Calculated properties

Q: What does ωB97M-V//PBE0-D3(BJ) give for the gas-phase reaction As(iPr)3 → AsH(iPr)2 + propene (remark: not checked against measurements)?
A: The one-step activation enthalpy at 298 K is 277.4 kJ mol⁻¹, the Gibbs free energy of activation at 298 K and 1 bar (one step) is 274 kJ mol⁻¹, the Gibbs free energy of activation at 500 K and 1 bar (one step) is 272 kJ mol⁻¹ and the Gibbs free energy of activation at 700 K and 1 bar (one step) is 271 kJ mol⁻¹.

Q: What does ωB97M-V//ωB97X-D3(BJ) give for the gas-phase protolysis MoO2(acac)2 + HCOOH → MoO2(HCOO)(acac) + Hacac (Hacac: acetylacetone (enol), acac: acetylacetonate) (remark: this method missed its lab check on activation energies; the saddle lies below the separated products)?
A: The 298 K activation enthalpy for the singlet channel measured from the separated-reactant asymptote is -10.6 kJ mol⁻¹.

Task: estimate the ωB97M-V//ωB97X-D3(BJ) result for the gas-phase ligand exchange Al(CH3)2Cl + Si(CH3)3(N(CH3)2) → Al(N(CH3)2)(CH3)2 + SiCl(CH3)3 (remark: not checked against measurements).
Answer: 298 K activation enthalpy for the singlet channel measured from the separated-reactant asymptote 27.0 kJ mol⁻¹

Q: What does PW6B95-D3(BJ)//ωB97X-D3(BJ) give for the gas-phase protolysis SiCl(OH)3 + H2O → Si(OH)4 + HCl (remark: the same calculation in ωB97M-V missed its lab check on activation energies; part of the path wasn't followed, so the barrier may be higher)?
A: The 298 K activation enthalpy for the singlet channel measured from the separated-reactant asymptote is 46.7 kJ mol⁻¹.

Q: What does r2SCAN-D4//ωB97X-D3(BJ) give for the gas-phase reaction AlH(CH3)2 + CH3SH → Al(CH3S)(CH3)2 + H2 (remark: the same calculation in ωB97M-V missed its lab check on activation energies)?
A: The 298 K activation enthalpy for the singlet channel measured from the separated-reactant asymptote is -34.3 kJ mol⁻¹.

Q: What does PBE0-D3(BJ)//ωB97X-D3(BJ) give for the gas-phase reaction SiF(NH2)3 + NH3 → Si(NH2)4 + HF (remark: the same calculation in ωB97M-V missed its lab check on activation energies; the saddle lies below the separated products; part of the path wasn't followed, so the barrier may be higher)?
A: The 298 K activation enthalpy for the singlet channel measured from the separated-reactant asymptote is 85.2 kJ mol⁻¹.

Q: What does r2SCAN-D4//ωB97X-D3(BJ) give for the gas-phase reaction Sn(CH3O)2(CH3)2 + CH3OH → Sn(CH3O)3(CH3) + CH4 (remark: the same calculation in ωB97M-V missed its lab check on activation energies)?
A: The 298 K activation enthalpy for the singlet channel measured from the separated-reactant asymptote is 95.3 kJ mol⁻¹.

Task: estimate the PW6B95-D3(BJ)//ωB97X-D3(BJ) result for the gas-phase protolysis Ru(MeCp)2 + N2H4 → Ru(NH2NH)(MeCp) + MeCpH (MeCpH: 1-methylcyclopentadiene) (remark: the same calculation in ωB97M-V missed its lab check on activation energies; the saddle lies below the separated products; part of the path wasn't followed, so the barrier may be higher).
Answer: 298 K activation enthalpy for the singlet channel measured from the separated-reactant asymptote 199.6 kJ mol⁻¹